DFT-HSE06 run on Rb2PbSeSO6 (No. 166), on the lattice of Rb2CdSeSO6 finished: theoretical bandgap energy = 4.84 eV